Computed values

Calculations on orthorhombic NiCd₃O₄ [Pmmm, No. 47] with GGA-PBEsol yield a volume per atom of 11.9 Å^3/atom.